{"compound": "ordered Cd0.25Zn0.75O", "space_group": "R-3m", "method": "PET-OMat-S (machine-learned potential)", "average volume per atom [Å³ per atom]": 11.0}
{"compound": "Pd2Al3Sn", "space_group": "Pn-3m", "method": "SCAN+rVV10", "remark": "doubtful: it includes the strain energy of another functional's geometry", "heat of formation [eV atom⁻¹]": -0.66}
{"compound": "Hg2Mg2Se3Te", "space_group": "P-4m2", "system": "-0.8% biaxial strain in the (100) plane", "method": "PET-MAD-S 1.6 (machine-learned potential)", "energy relative to the unstrained structure [meV atom⁻¹]": 0.773, "avg. in-plane stress (+ = tension) [GPa]": -0.535}
{"compound": "YGa", "space_group": "Cmcm", "method": "DFT-PBEsol", "lowest optical-branch frequency at the BZ center (negative for an imaginary mode) [cm⁻¹]": 97.61}
{"compound": "Ba4SbBr5", "space_group": "Immm", "method": "PET-OMat-S+D3(BJ) (machine-learned potential)", "θD from elastic constants [K]": 152.0}
{"compound": "Ba2MgCu", "space_group": "R3m", "method": "DFT (LDA)", "D(E) averaged from about 0.2 eV below to about 0.2 eV above EF [states/eV per atom]": 0.853, "average electron speed at the Fermi level [10⁵ m/s]": 3.767}
{"compound": "SrSnCl6", "space_group": "Fm-3m", "method": "DFT-PBEsol", "remark": "without LO-TO splitting", "highest Γ-point phonon frequency [cm⁻¹]": 328}
{"compound": "Ag3AuTe2", "space_group": "R32", "method": "DFT-PBEsol", "C44 [GPa]": -0.15}
{"compound": "ScRuNiIn", "space_group": "F-43m", "method": "optPBE-vdW", "remark": "without LO-TO splitting", "highest Γ-point phonon frequency [cm⁻¹]": 225}
{"compound": "Ba4As2BrI", "space_group": "R-3m", "method": "DFT (LDA)", "remark": "doubtful", "hole eff. mass (directional harmonic avg.) [m0]": 0.996}
{"compound": "Ta2Nb2W4B3C", "space_group": "Cm", "method": "PET-OMat-S (machine-learned potential)", "heat of formation [eV atom⁻¹]": -0.29}
{"compound": "Cu4Ni2Sn3Sb3", "space_group": "R32", "method": "hybrid DFT (HSE06)", "heat of formation [eV atom⁻¹]": -0.12}